Computed values

Q: What does GGA-PBEsol give for the (010) surface of Bi3SbSe2Te4 (Cm) (4.3 Å film)?
A: The mean nearest-neighbour (NN) spacing is 2.727 Å, the film thickness measured between the outermost atomic centers is 4.718 Å and the smallest interatomic separation is 2.628 Å.

Task: estimate the GGA-PBEsol result for a (11-20)-oriented surface of AgAl (P-6m2) (8.8 Å film).
Answer: calculated E<sub>gap</sub> 0.00 eV